First-principles data

Compound  Symmetry  System  Method  Remark  Result
Hg2Cd3Se5  R3m, rhombohedral  -  DFT (r2SCAN)  -  calculated energy separation between the highest filled and lowest empty states 0.190 eV
BeHg2Te3  P3m1  neutral Hg vacancy (site 1 of 4), 36-atom cell  r²SCAN0  -  calculated energy separation between the highest filled and lowest empty states 0.000 eV; largest on-site spin moment 0.055 Bohr magnetons
Ag6GeSO8  I41/amd  Hg substituting for Ag (5-fold site), 1 in 12  mBJ  -  calculated energy separation between the highest filled and lowest empty states 0.000 eV
BeSnPAs  I212121  Nb substituting for Sn, 1 in 8  r²SCAN+D3(BJ)-ATM  -  calculated energy separation between the highest filled and lowest empty states 0.106 eV
NbBiBa2O6  R-3, rhombohedral  neutral Ba monovacancy (V_Ba), cell size N_atoms = 30  OFR2  -  calculated energy separation between the highest filled and lowest empty states 1.020 eV
Cu2CdGeTe4  I-42m  Ti substituting for Cd, 1 in 5  r²SCAN+rVV10  doubtful: the moment doesn't fit the electron count, so bands are partly filled on this k-mesh  calculated energy separation between the highest filled and lowest empty states 0.000 eV
AlIn6As6Sb  R3m, rhombohedral  P-for-As substitution (P_As) (site 6 of 6), 5.56% P substitution  DFT (r2SCAN)  -  calculated energy separation between the highest filled and lowest empty states 0.000 eV
HgCu2SiSe2Te2  C2, monoclinic  S-for-Te substitution (S_Te), 1-in-8 replacement  vdW-DF2  -  calculated energy separation between the highest filled and lowest empty states 0.088 eV
Bi2Pt2HfMg  Fdd2, orthorhombic  -  optPBE-vdW  -  calculated energy separation between the highest filled and lowest empty states 0.000 eV
Ga4In2PAs5  P3m1, trigonal  neutral Ga monovacancy (V_Ga) (site 4 of 4), cell size N_atoms = 36  hybrid DFT (HSE06)  -  calculated energy separation between the highest filled and lowest empty states 0.000 eV
SnPb4S5  C2/m, monoclinic  P-for-S substitution (P_S) (next to 5 Pb and 1 Sn), 1-in-15 replacement  DFT (LDA)  -  calculated energy separation between the highest filled and lowest empty states 0.000 eV
GaIn7AsSb7  P1, triclinic  neutral In monovacancy (V_In) (site 5 of 7), cell size N_atoms = 48  DFT-PBEsol  doubtful: the moment doesn't fit the electron count, so bands are partly filled on this k-mesh  calculated energy separation between the highest filled and lowest empty states 0.000 eV
hexagonal HgO  -  Se-for-Hg substitution (Se_Hg), 1-in-12 replacement  hybrid DFT (HSE06)  -  calculated energy separation between the highest filled and lowest empty states 1.160 eV
VCsS2O8  P-3, trigonal  neutral O monovacancy (v_O) (2-fold site), cell size N_atoms = 36  hybrid DFT (HSE06)  -  calculated energy separation between the highest filled and lowest empty states 2.802 eV; net spin magnetic moment per cell 6 Bohr magnetons; largest on-site spin moment 1.652 Bohr magnetons
Sn2Pb2Se3Te  Pmmm, orthorhombic  neutral Te monovacancy (V_Te), cell size N_atoms = 32  CAM-B3LYP  -  calculated energy separation between the highest filled and lowest empty states 0.000 eV
K4Na2AsBi  P-6m2, hexagonal  Te-for-As substitution (Te_As), 1-in-4 replacement  SOGGA  -  calculated energy separation between the highest filled and lowest empty states 0.000 eV